Calculated properties

PBE predicts that Ge2SbBiTe5 (P3m1) (remark: doubtful: it includes the strain energy of another functional's geometry) has an E_form of -0.15 eV/atom.

PBEsol predicts that ScLu2AlO6 (R3) (remark: doubtful: it includes the strain energy of another functional's geometry) has an E_form of -3.42 eV/atom.

r²SCAN+rVV10 predicts that Lu2Pd2Pb (P4/mbm) has an E_form of -0.87 eV/atom.

LDA gives ordered TiSi0.5Ge0.5 (Pmmm) an E_form of -0.57 eV/atom.